With HISS, we obtain for a neutral S vacancy (next to 1 Ti and 2 Zr) in a sheet of zirconium titanium sulfide (Zr3TiS8) (36 atoms per supercell) (remark: doubtful) an electron affinity of 5.0 eV.

With DFT-HSE06, we obtain for the (100) surface plane of LiZnPO4 in I-4, no. 82 (slab thickness = 4.7 Å) an electron affinity of 3.2 eV.

Calculations on an isolated sheet of indium gallium sulfide (InGaS3) in Cmc2_1, no. 36 (1 layer thick) with HLE17 yield an electron affinity of 5.9 eV.

Calculations on the (110) surface of TlInF3 in C2/m (4.2 Å film) with DFT-HSE06 yield an electron affinity of 2.7 eV.

With DFT-r2SCAN, we obtain for the (010) surface plane of intermetallic CsRbPb2Bi2 in Imm2, no. 44 (slab thickness = 7.0 Å) an electron affinity of 2.6 eV.

Calculations on the (100) surface of AlZrTaO6 in P42nm (7.0 Å film) with DFT (LDA) yield an electron affinity of 4.8 eV.

With DFT-r2SCAN, we obtain for the (100) surface plane of barium gallium tin arsenide (Ba2GaSnAs) in P2_1/m, no. 11 (slab thickness = 7.5 Å) an electron affinity of 2.9 eV.

With r²SCAN+rVV10, we obtain for the (001) surface of RbTiSe2 in C2/c (8.3 Å film) an electron affinity of 3.9 eV.

With SG4, we obtain for the (11-20) surface plane of LaZnPS in R-3m, no. 166 (slab thickness = 10.8 Å) an electron affinity of 2.9 eV.

With LDA+SOC, we obtain for an isolated sheet of Hf3S3Se2Te in R3, no. 146 (1 layer thick) an electron affinity of 5.2 eV.

Calculations on the (100) surface of YSc2N3 in P4/nmm (9.8 Å film) with DFT-r2SCAN yield an electron affinity of 2.3 eV.

With rev-vdW-DF2, we obtain for an isolated sheet of tungsten rhenium sulfide (WReS4) in P-1, no. 2 (layer count 2) an electron affinity of 5.8 eV.

With DFT (LDA), we obtain for the (110) surface of Ca2AuN in Cmcm (3.4 Å film) an electron affinity of 2.3 eV.

Calculations on an isolated sheet of ZrSnS2Se2 in Cm, no. 8 (layer count 2) with DFT-r2SCAN (remark: doubtful) yield an electron affinity of 6.3 eV.

Calculations on the (11-20) surface of In2Ga2PSb3 in P3m1 (10.8 Å film) with HISS+SOC yield an electron affinity of 3.7 eV.

With DFT-r2SCAN, we obtain for an isolated sheet of GeP in R3m, no. 160 (layer count 3) (remark: doubtful) an electron affinity of 4.5 eV.

With DFT-PBEsol, we obtain for the (11-20) surface plane of InAl2PSb2 in P3m1, no. 156 (slab thickness = 10.7 Å) an electron affinity of 4.3 eV.

With rMS-RPBEl, we obtain for the (010) surface plane of InAl4PAs4 in Cm, no. 8 (slab thickness = 8.1 Å) an electron affinity of 4.0 eV.

Calculations on an isolated sheet of Li2TeI6 in R-3, no. 148 (layer count 2) with DFT (LDA) yield an electron affinity of 4.5 eV.

Calculations on the (010) surface of GeSi5 in Pmn21 (11.6 Å film, hydrogen-capped) with DFT-r2SCAN yield an electron affinity of 3.7 eV.

With DFT (LDA), we obtain for the (010) surface of MgCdTe2 in C2/m (8.4 Å film) an electron affinity of 4.7 eV.

Calculations on a film, in (001) orientation, of intermetallic BaCaSn (~10 Å thick, outermost Ba replaced by Mg) with DFT-r2SCAN yield an electron affinity of 2.9 eV.

Calculations on the (010) surface of Cu2SiTe3 in Cc (18.7 Å film) with HISS yield an electron affinity of 5.1 eV.

With DFT-HSE06, we obtain for the (010) surface plane of Sc2Ge2Te5 in Cm, no. 8 (slab thickness = 5.8 Å) an electron affinity of 3.4 eV.